DFT results

When the (01-12) surface of Zr5C3As2 (space group R-3m) is calculated with PBEsol, the specific surface energy is 1.64 J/m^2. We ran r2SCAN+rVV10 on the (001) surface of Rb2CuTaS4 (space group Fddd) and found that its specific surface energy is 0.20 J/m^2. We ran r2SCAN+U on the (01-12) CdNiFe₄O₈ surface (space group R3m) (remark: may be polar) and found that its specific surface energy is 1.31 J/m^2. We ran r2SCAN+rVV10 on the (10-12) T2-MgAl₂C₂ surface (space group P-3m1) and found that its specific surface energy is 1.94 J/m^2.